Calculated properties

r2SCAN gives La$_{3}$Mg$_{3}$Co$_{2}$ (C2/m, no. 12) an electrons per atom (filled shells, La 5d) of 2.7, a band centre from the Fermi level (filled shells, La 5d) of -1.58 eV, an electrons per atom (filled shells, La 4f) of 0.2, a band centre from the Fermi level (filled shells, La 4f) of -1.29 eV, an electrons per atom (filled shells, Co 3d) of 7.9 and a band centre from the Fermi level (filled shells, Co 3d) of -1.84 eV. r2SCAN gives LaSc2Mg (Immm) an electrons per atom (filled shells, La 5d) of 2.9, a band centre from the Fermi level (filled shells, La 5d) of -1.15 eV, an electrons per atom (filled shells, La 4f) of 0.1, a band centre from the Fermi level (filled shells, La 4f) of -0.52 eV, an electrons per atom (filled shells, Sc 3d) of 1.8 and a band centre from the Fermi level (filled shells, Sc 3d) of -0.79 eV. r2SCAN predicts that EuRu4B4 (I41/acd) has an electrons per atom (filled shells, B 2p) of 2.3 and a band centre from the Fermi level (filled shells, B 2p) of -4.15 eV. r2SCAN predicts that CoIrGaAl (P4mm, no. 99) has an electrons per atom (filled shells, Ga 4p) of 2.3, a band centre from the Fermi level (filled shells, Ga 4p) of -4.94 eV, an electrons per atom (filled shells, Al 3p) of 2.2 and a band centre from the Fermi level (filled shells, Al 3p) of -4.87 eV. r2SCAN gives Mn$_{2}$WSi (P4/mmm, no. 123) an electrons per atom (filled shells, Mn 3d) of 6.1, a band centre from the Fermi level (filled shells, Mn 3d) of -2.17 eV, an electrons per atom (filled shells, W 5d) of 4.9, a band centre from the Fermi level (filled shells, W 5d) of -3.80 eV, an electrons per atom (filled shells, Si 3p) of 2.9 and a band centre from the Fermi level (filled shells, Si 3p) of -4.95 eV. r2SCAN gives Sr$_{2}$PdGaN (P2$_{1}$/m, no. 11) an electrons per atom (filled shells, N 2p) of 4.6 and a band centre from the Fermi level (filled shells, N 2p) of -2.71 eV. r2SCAN gives SrMnHf$_{2}$N$_{4}$ (Cmcm, no. 63) an electrons per atom (filled shells, Mn 3d) of 5.4, a band centre from the Fermi level (filled shells, Mn 3d) of -2.97 eV, an electrons per atom (filled shells, Hf 5d) of 2.1, a band centre from the Fermi level (filled shells, Hf 5d) of -4.34 eV, an electrons per atom (filled shells, N 2p) of 4.3 and a band centre from the Fermi level (filled shells, N 2p) of -4.08 eV. r2SCAN gives YPt$_{2}$In$_{7}$ (I4/mmm, no. 139) an electrons per atom (filled shells, In 5p) of 2.0 and a band centre from the Fermi level (filled shells, In 5p) of -3.46 eV. r2SCAN gives Sr$_{2}$BiIrO$_{6}$ (P2$_{1}$/c, no. 14) an electrons per atom (filled shells, Bi 6s) of 1.7, a band centre from the Fermi level (filled shells, Bi 6s) of -9.18 eV, an electrons per atom (filled shells, Bi 6p) of 1.3, a band centre from the Fermi level (filled shells, Bi 6p) of -5.31 eV, an electrons per atom (filled shells, Ir 5d) of 6.4 and a band centre from the Fermi level (filled shells, Ir 5d) of -4.45 eV. r2SCAN gives Sc6SnSe3S2 (C2/m) an electrons per atom (filled shells, Se 4p) of 4.8, a band centre from the Fermi level (filled shells, Se 4p) of -4.83 eV, an electrons per atom (filled shells, S 3p) of 4.7 and a band centre from the Fermi level (filled shells, S 3p) of -5.68 eV. r2SCAN predicts that CaPd$_{4}$ (Imma, no. 74) has an electrons per atom (filled shells, Pd 4d) of 9.5 and a band centre from the Fermi level (filled shells, Pd 4d) of -2.30 eV. r2SCAN predicts that Sc$_{5}$AgAu$_{4}$ (P4/mmm, no. 123) has an electrons per atom (filled shells, Sc 3d) of 1.9, a band centre from the Fermi level (filled shells, Sc 3d) of -2.33 eV, an electrons per atom (filled shells, Ag 4d) of 9.7, a band centre from the Fermi level (filled shells, Ag 4d) of -5.32 eV, an electrons per atom (filled shells, Au 5d) of 9.6 and a band centre from the Fermi level (filled shells, Au 5d) of -5.23 eV. r2SCAN gives Y2CuAu3Al4 (P-4m2) an electrons per atom (filled shells, Y 4d) of 2.1, a band centre from the Fermi level (filled shells, Y 4d) of -2.24 eV, an electrons per atom (filled shells, Cu 3d) of 9.7, a band centre from the Fermi level (filled shells, Cu 3d) of -3.26 eV, an electrons per atom (filled shells, Au 5d) of 9.5 and a band centre from the Fermi level (filled shells, Au 5d) of -5.76 eV. r2SCAN predicts that Ni$_{5}$GeB$_{2}$ (I4/mcm, no. 140) has an electrons per atom (filled shells, B 2p) of 2.7 and a band centre from the Fermi level (filled shells, B 2p) of -5.32 eV. r2SCAN gives Ag$_{2}$CuTeS$_{4}$ (I$\bar{4}$, no. 82) an electrons per atom (filled shells, Te 5p) of 3.1, an electrons per atom (filled shells, S 3p) of 4.7 and a band centre from the Fermi level (filled shells, S 3p) of -3.59 eV. r²SCAN+rVV10 gives BaAcGaS$_{4}$ (P2$_{1}$/m, no. 11) an electrons per atom (filled shells, Ac 5f) of 0.5, a band centre from the valence band top (filled shells, Ac 5f) of -2.84 eV, an electrons per atom (filled shells, S 3p) of 4.8 and a band centre from the valence band top (filled shells, S 3p) of -2.02 eV. r2SCAN predicts that Fe$_{2}$AsP (Pmc2$_{1}$, no. 26) has an electrons per atom (filled shells, P 3p) of 3.6 and a band centre from the Fermi level (filled shells, P 3p) of -4.64 eV. r2SCAN predicts that C15 Laves phase BaPd$_{2}$ (Fd$\bar{3}$m, no. 227) has an electrons per atom (filled shells, Ba 5p) of 5.9, a band centre from the Fermi level (filled shells, Ba 5p) of -14.12 eV, an electrons per atom (filled shells, Pd 4d) of 9.5 and a band centre from the Fermi level (filled shells, Pd 4d) of -2.85 eV. r2SCAN gives Ti$_{4}$Zn$_{5}$Ga (C2/m, no. 12) an electrons per atom (filled shells, Ti 3d) of 3.2, a band centre from the Fermi level (filled shells, Ti 3d) of -1.49 eV, an electrons per atom (filled shells, Zn 3d) of 9.9, a band centre from the Fermi level (filled shells, Zn 3d) of -7.36 eV, an electrons per atom (filled shells, Ga 4s) of 1.4 and a band centre from the Fermi level (filled shells, Ga 4s) of -6.81 eV. r²SCAN+rVV10 predicts that C6H4FeN3O4S (P-1) has an electrons per atom (filled shells, Fe 3d) of 6.5, a band centre from the valence band top (filled shells, Fe 3d) of -2.05 eV, an electrons per atom (filled shells, C 2p) of 2.7, a band centre from the valence band top (filled shells, C 2p) of -5.21 eV, an electrons per atom (filled shells, O 2p) of 4.1 and a band centre from the valence band top (filled shells, O 2p) of -5.25 eV. r²SCAN+rVV10 gives C$_{13}$H$_{10}$N$_{2}$O$_{4}$ (P2$_{1}$, no. 4) an electrons per atom (filled shells, C 2p) of 2.7, a band centre from the valence band top (filled shells, C 2p) of -4.74 eV, an electrons per atom (filled shells, H 1s) of 0.7, a band centre from the valence band top (filled shells, H 1s) of -5.91 eV, an electrons per atom (filled shells, O 2p) of 4.4 and a band centre from the valence band top (filled shells, O 2p) of -3.81 eV. r²SCAN+rVV10 predicts that C16H21AlClN (P-1) has an electrons per atom (filled shells, C 2p) of 3.0, a band centre from the valence band top (filled shells, C 2p) of -3.92 eV, an electrons per atom (filled shells, Cl 3p) of 5.6 and a band centre from the valence band top (filled shells, Cl 3p) of -1.97 eV. r2SCAN predicts that Cu$_{2}$GaAlS$_{4}$ (I$\bar{4}$2m, no. 121) has an electrons per atom (filled shells, Cu 3d) of 9.8, a band centre from the valence band top (filled shells, Cu 3d) of -1.83 eV, an electrons per atom (filled shells, Ga 4s) of 1.0, a band centre from the valence band top (filled shells, Ga 4s) of -8.66 eV, an electrons per atom (filled shells, Ga 4p) of 1.7 and an electrons per atom (filled shells, Al 3p) of 1.6. r2SCAN gives Cm$_{4}$Rh$_{3}$Cu (Pmm2, no. 25) an electrons per atom (filled shells, Cu 3d) of 9.7 and a band centre from the Fermi level (filled shells, Cu 3d) of -3.46 eV.